| crystal | case | functional | remark | result |
|---|---|---|---|---|
| bare Pt(111) | one impact of a neutral 14.3 eV Xe atom, incident at 45° from the normal, on a line that passes 0.92 Å from Pt at the top and 1.05 Å from Pt at the top, slab at 0 K, depths below the host's highest atom, negative above it | r²SCAN molecular dynamics | one trajectory, not a mean | distance from the projectile to the nearest atom at 1.3 fs 4.42 Å; distance from the projectile to the nearest atom at 16.5 fs 3.92 Å; distance from the projectile to the nearest atom at 30.6 fs 3.51 Å; distance from the projectile to the nearest atom at 44.8 fs 3.18 Å; distance from the projectile to the nearest atom at 59 fs 2.83 Å; distance from the projectile to the nearest atom at 73.6 fs 2.24 Å |
| H-Si(100)(2×1) with one Si-H bond on each dimer atom | one impact of a neutral 25 eV He atom, incident along the normal, on a line that passes 1.92 Å from Si 1.2 Å below the top and 0.14 Å from Si 2.5 Å below the top, slab at 0 K, depths below the host's highest atom, negative above it | r²SCAN molecular dynamics | the pseudopotentials make the closest collision's repulsion too low; one trajectory, not a mean | distance from the projectile to the nearest atom at 0.4 fs 2.86 Å; distance from the projectile to the nearest atom at 2.2 fs 2.73 Å; distance from the projectile to the nearest atom at 4.1 fs 2.74 Å; distance from the projectile to the nearest atom at 6 fs 2.50 Å; distance from the projectile to the nearest atom at 7.9 fs 2.15 Å; distance from the projectile to the nearest atom at 9.9 fs 1.53 Å |
| bare (100) face of W | one impact of a neutral 15 eV He atom, incident along the normal, on a line that passes 1.18 Å from W at the top and 1.79 Å from W at the top, slab at 0 K, depths below the host's highest atom, negative above it | r²SCAN molecular dynamics | one trajectory, not a mean | distance from the projectile to the nearest atom at 0.5 fs 3.48 Å; distance from the projectile to the nearest atom at 2.9 fs 2.88 Å; distance from the projectile to the nearest atom at 5.3 fs 2.30 Å; distance from the projectile to the nearest atom at 7.8 fs 1.77 Å; distance from the projectile to the nearest atom at 10.5 fs 1.38 Å; distance from the projectile to the nearest atom at 11.1 fs 1.35 Å |